Simulation summary

| Crystal | Space group | Method | Ionization potential [eV] |
|---|---|---|---|
| (0001)-oriented Mo2O36SSc18 surface | No. 147 | DFT (r2SCAN) | 6.82 |
| (100)-oriented AsRhS surface | No. 198 | r²SCAN+rVV10 | 5.22 |